Simulation summary

Calculations on a (001) slab of CaZnO2 in Pnma (thickness t = 5.3 Å) with TM yield an ionization potential of 5.63 eV.
With r2SCAN+rVV10, we obtain for MgZrNi2Bi2 in I-42d a volume of 19.8 Å³/atom.
With PBEsol+DMFT, we obtain for VTaMo2O10 in P4mm a largest lasting moment of a d shell in the paramagnet of 0.737 μB and a largest instantaneous moment of a d shell of 1.611 μB.
Calculations on a neutral P vacancy (site 1 of 4) in In6P4AsSb in C2 (36-atom cell, from the pure elements) with HSE06 hybrid DFT (remark: doubtful: it includes the strain energy of another functional's geometry) yield a formation energy of 2.82 eV.
With DFT (PBEsol), we obtain for a neutral missing gallium atom in GaNbO4 in I4_1md (36-atom supercell, referenced to the pure elements) a formation energy of 8.88 eV.
With DFT (PBEsol), we obtain for a (001) slab of AgAl in Fd-3m (thickness t = 10.0 Å) a work function of 4.46 eV.
With DFT (PBEsol), we obtain for the (010) surface of Ga3AlN2As2 in Cm (8.9 Å film) an ionization potential of 4.65 eV.
With r2SCAN meta-GGA, we obtain for a silver substitutional on thallium in Li5Tl2 in R-3m (1/8 substitution) a density of states within about 0.4 eV of the Fermi level of 0.327 states/eV per atom.
With HSE06 hybrid DFT, we obtain for In3GaP3Sb in Amm2 a calculated widest gap near the Fermi level of 0.866 eV and a calculated gap between filled and empty levels of 0.866 eV.
With r2SCAN meta-GGA, we obtain for a zinc substitutional on indium in ordered In0.5Ga0.25Al0.25Sb in Amm2 (1/8 substitution) a lattice constant a of 4.463 Å, a lattice constant b of 8.940 Å, a lattice constant c of 12.66 Å, a mean distance from the doped site to its 4 nearest neighbours of 2.637 Å and a change in volume per atom of -1.574 %.
With HSE06 hybrid DFT, we obtain for a (11-20) slab of PtAg3 in R-3m (thickness t = 7.0 Å) (remark: doubtful) a density of states within about 0.2 eV of the Fermi level of 0.288 states/eV per atom.
With DFT (PBEsol), we obtain for an aluminum substitutional on gallium in In2GaP3 in P2_1 (1/4 substitution) a substitution energy of -0.40 eV.
Calculations on the (010) surface of OsBiSe in P21/c (12.8 Å film) with DFT (PBEsol) yield an ionization potential of 4.59 eV.
Calculations on Ga2Sn2Bi in I4/mmm with DFT (PBEsol) (remark: without LO-TO splitting) yield a highest zone-center phonon of 163 cm-1.
With BEEF-vdW, we obtain for CaPd2GaGe in P4/nmm a density of states within about 0.4 eV of the Fermi level of 0.529 states/eV per atom.
Calculations on a vanadium substitutional on chromium (site 2 of 5) in Nb3Cr5N4 in P4mm (1/20 substitution) with r2SCAN meta-GGA (remark: doubtful) yield a substitution energy of -0.63 eV.
Calculations on a tungsten substitutional on scandium in full-Heusler ScPd2Sn (1/8 substitution) with TM yield a density of states within about 0.4 eV of the Fermi level of 0.453 states/eV per atom.
With r2SCAN meta-GGA, we obtain for a neutral yttrium antisite on the scandium site (site 5 of 6) in YSc6GaN8 in Pmm2 (32-atom host supercell) a mean outward shift of the defect site's first shell of neighbours of 0.065 Å.
With SCAN+rVV10, we obtain for a neutral missing iron atom (site 2 of 2) in KFeSSe in P2 (48-atom supercell, referenced to the pure elements) (remark: doubtful: it includes the strain energy of another functional's geometry) a formation energy of 3.08 eV.
With rev-vdW-DF2, we obtain for an atomically thin sheet of TaNbCSe2 in P3m1 (layer count 1) a cleavage energy of 0.42 J/m2.
Calculations on a neutral oxygen interstitial in MnPt4Pd3 in I4/mmm (32-atom host supercell) with r2SCAN meta-GGA yield a largest shift of a host atom of 0.268 Å.
With DFT (PBEsol), we obtain for RbYIn2Cl6 in R3 a lattice constant a of 7.725 Å and a lattice constant c of 19.42 Å.
Calculations on Hf2Ni4ZnIn in P-3m1 with DFT (PBEsol) (remark: without LO-TO splitting) yield a highest zone-center phonon of 259 cm-1.
With BEEF-vdW, we obtain for CaLa3InSnGe4 in Pm a density of states within about 0.4 eV of the Fermi level of 0.461 states/eV per atom and an energy of mixing from La4InSnGe4 and Ca4InSnGe4 in the P4/m structure of -8.496 meV/atom.
With r2SCAN meta-GGA, we obtain for NbSi7C8 in P-4m2 a lattice constant a of 6.250 Å and a lattice constant c of 4.443 Å.
Calculations on a (11-20) slab of BaNi3 in R-3m (thickness t = 12.2 Å) with BEEF-vdW yield a density of states within about 0.2 eV of the Fermi level of 1.189 states/eV per atom.
With HSE06 hybrid DFT, we obtain for a (10-10) slab of Sc2Pd3Al in P-3m1 (thickness t = 7.8 Å) a work function of 3.77 eV.
With DFT (PBEsol), we obtain for a (001) slab of Ba2In2O5 in C2/m (thickness t = 5.9 Å) a surface energy of 1.13 J/m2.
With DFT (PBEsol), we obtain for a (100) slab of Na2MgSnSe4 in I-4 (thickness t = 6.9 Å) an ionization potential of 5.75 eV.
With HISS, we obtain for ordered Ga0.8Al0.2P0.8As0.2 in I-4m2 a calculated widest gap near the Fermi level of 2.383 eV and a calculated gap between filled and empty levels of 2.383 eV.
Calculations on Sc2InN in Cmcm with DFT (PBEsol) yield a density of states within about 0.4 eV of the Fermi level of 0.535 states/eV per atom.
Calculations on a (001) slab of CoPSe in Pbca (thickness t = 16.6 Å) with WC (remark: doubtful: it includes the strain energy of another functional's geometry) yield a surface energy of 0.85 J/m2.